{"compound": "tetragonal LiMgBN2", "space_group": "I-4m2, no. 119", "method": "HSE", "computed smallest direct band-gap energy Eg,dir [eV]": 4.69}
{"compound": "orthorhombic Ba2Ge", "space_group": "Pnma, no. 62", "method": "r2SCAN+rVV10", "computed smallest direct band-gap energy Eg,dir [eV]": 0.15, "computed energy gap including spin-orbit interaction [eV]": 0.16}
{"compound": "tetragonal Mg5TeSe4", "space_group": "I-4m2, no. 119", "method": "HSE", "computed smallest direct band-gap energy Eg,dir [eV]": 2.96, "computed energy gap including spin-orbit interaction [eV]": 2.70}
{"compound": "orthorhombic CaTi2SnO6", "space_group": "Amm2, no. 38", "method": "HSE", "computed smallest direct band-gap energy Eg,dir [eV]": 2.99, "computed energy gap including spin-orbit interaction [eV]": 2.99, "D_calc [g cm⁻³]": 4.51, "formation energy ΔEcp relative to the most competing phases [meV per atom]": 44}
{"compound": "orthorhombic NbV3O8", "space_group": "Amm2, no. 38", "method": "r2SCAN+U", "computed smallest direct band-gap energy Eg,dir [eV]": 0.59}
{"compound": "monoclinic Cu2HgSnSeS3", "space_group": "Cm, no. 8", "method": "HSE", "computed smallest direct band-gap energy Eg,dir [eV]": 0.64, "computed energy gap including spin-orbit interaction [eV]": 0.63}
{"compound": "cubic calcium orthogermanate", "space_group": "Fd-3m, no. 227", "method": "HSE", "computed smallest direct band-gap energy Eg,dir [eV]": 4.16, "computed energy gap including spin-orbit interaction [eV]": 4.15}
{"compound": "tetragonal Cd4TeSe2S", "space_group": "I-42m, no. 121", "method": "HSE", "computed smallest direct band-gap energy Eg,dir [eV]": 1.52, "computed energy gap including spin-orbit interaction [eV]": 1.38}
{"compound": "pyrochlore samarium stannate", "method": "HSE", "remark": "4f levels left out", "computed smallest direct band-gap energy Eg,dir [eV]": 4.50, "computed energy gap including spin-orbit interaction [eV]": 4.48}
{"compound": "trigonal CaRhTeO6", "space_group": "P312, no. 149", "method": "HSE", "computed smallest direct band-gap energy Eg,dir [eV]": 1.74, "computed energy gap including spin-orbit interaction [eV]": 1.65}
{"compound": "orthorhombic Zn4Te3S", "space_group": "Pmm2, no. 25", "method": "HSE", "computed smallest direct band-gap energy Eg,dir [eV]": 1.93}
{"compound": "orthorhombic perovskite gadolinium orthogallate", "method": "HSE", "computed smallest direct band-gap energy Eg,dir [eV]": 5.72, "D_calc [g cm⁻³]": 8.14, "formation energy ΔEcp relative to the most competing phases [meV per atom]": 39}